Y3In5 in Cmmm, #65; r²SCAN; ε″ (interband, 0.5 eV) 59; ε″ (interband, 0.75 eV) 49; ε″ (interband, 1 eV) 45; ε″ (interband, 1.25 eV) 37; ε″ (interband, 1.5 eV) 29; ε″ (interband, 2 eV) 21
NiPt2Au in R-3m; r²SCAN; ε″ (interband, 0.5 eV) 47; ε″ (interband, 0.75 eV) 53; ε″ (interband, 1 eV) 43; ε″ (interband, 1.25 eV) 33; ε″ (interband, 1.5 eV) 28; ε″ (interband, 2 eV) 18
Hf3Si in Pm-3n, #223; r²SCAN; ε″ (interband, 0.5 eV) 78; ε″ (interband, 0.75 eV) 73; ε″ (interband, 1 eV) 30; ε″ (interband, 1.25 eV) 30; ε″ (interband, 1.5 eV) 28; ε″ (interband, 2 eV) 21
Mg6Rh2Ag in P-3m1, #164; r²SCAN; ε″ (interband, 0.5 eV) 78; ε″ (interband, 0.75 eV) 39; ε″ (interband, 1 eV) 23; ε″ (interband, 1.25 eV) 13; ε″ (interband, 1.5 eV) 11; ε″ (interband, 2 eV) 11
Mn2FeCuN in P4/mmm; r²SCAN; ε″ (interband, 3 eV) 13; ε″ (interband, 5 eV) 8.5
LaScPt2Zn2 in P-3m1; r²SCAN; ε″ (interband, 0.5 eV) 67; ε″ (interband, 0.75 eV) 53; ε″ (interband, 1 eV) 33; ε″ (interband, 1.25 eV) 22; ε″ (interband, 1.5 eV) 21; ε″ (interband, 2 eV) 12
MgHf2Zn2 in P4/mbm, #127; r²SCAN; ε″ (interband, 3 eV) 9.9; ε″ (interband, 5 eV) 6.2
Zr2RhAs in Amm2, #38; r²SCAN; ε″ (interband, 3 eV) 16; ε″ (interband, 5 eV) 10
MgHf3Co4 in R-3m, #166; r²SCAN; ε″ (interband, 0.5 eV) 45; ε″ (interband, 0.75 eV) 14; ε″ (interband, 1 eV) 13; ε″ (interband, 1.25 eV) 13; ε″ (interband, 1.5 eV) 12; ε″ (interband, 2 eV) 18
Y2AgGa3 in P63/mmc, #194; r²SCAN; ε″ (interband, 3 eV) 13; ε″ (interband, 5 eV) 8.0
Ti2NiP2 in P63/mmc; r²SCAN; ε″ (interband, 3 eV) 14; ε″ (interband, 5 eV) 10
La2In5Bi5 in C2/m; r2SCAN+rVV10; ε″ (interband, 0.5 eV) 115; ε″ (interband, 0.75 eV) 80; ε″ (interband, 1 eV) 52; ε″ (interband, 1.25 eV) 38; ε″ (interband, 1.5 eV) 31; ε″ (interband, 2 eV) 25
Mn4ZnSiC2 in P-6m2, #187; r²SCAN; ε″ (interband, 3 eV) 14; ε″ (interband, 5 eV) 11
Ca2Pd5P2 in P4/mmm, #123; r²SCAN; ε″ (interband, 3 eV) 8.4; ε″ (interband, 5 eV) 4.7
NbPt8 in I4/mmm, #139; r²SCAN; ε″ (interband, 0.5 eV) 93; ε″ (interband, 0.75 eV) 62; ε″ (interband, 1 eV) 48; ε″ (interband, 1.25 eV) 44; ε″ (interband, 1.5 eV) 41; ε″ (interband, 2 eV) 31
MgPt4Cu3 in Pmma, #51; r²SCAN; ε″ (interband, 0.5 eV) 74; ε″ (interband, 0.75 eV) 52; ε″ (interband, 1 eV) 37; ε″ (interband, 1.25 eV) 28; ε″ (interband, 1.5 eV) 25; ε″ (interband, 2 eV) 19
NiCuAl in Cmcm, #63; r²SCAN; ε″ (interband, 3 eV) 8.9; ε″ (interband, 5 eV) 10
Sc2PdGa in P4/mmm, #123; r²SCAN; ε″ (interband, 0.5 eV) 31; ε″ (interband, 0.75 eV) 43; ε″ (interband, 1 eV) 37; ε″ (interband, 1.25 eV) 30; ε″ (interband, 1.5 eV) 23; ε″ (interband, 2 eV) 13
LaPtAl4Ge2 in R-3m, #166; r²SCAN; ε″ (interband, 3 eV) 12; ε″ (interband, 5 eV) 11
Mn2Pt8P in P4/mmm, #123; r²SCAN; ε″ (interband, 0.5 eV) 76; ε″ (interband, 0.75 eV) 45; ε″ (interband, 1 eV) 36; ε″ (interband, 1.25 eV) 30; ε″ (interband, 1.5 eV) 32; ε″ (interband, 2 eV) 27
LaCuGe in I41md, #109; r²SCAN; ε″ (interband, 3 eV) 12; ε″ (interband, 5 eV) 9.5
MgAg8Ga2 in C2/m, #12; r²SCAN; ε″ (interband, 0.5 eV) 99; ε″ (interband, 0.75 eV) 48; ε″ (interband, 1 eV) 29; ε″ (interband, 1.25 eV) 21; ε″ (interband, 1.5 eV) 17; ε″ (interband, 2 eV) 13
ScMg16Al12 in I-43m; r²SCAN; ε″ (interband, 3 eV) 8.4; ε″ (interband, 5 eV) 1.7
Sr5Ga4 in C2/m, #12; r²SCAN; ε″ (interband, 3 eV) 7.6; ε″ (interband, 5 eV) 4.7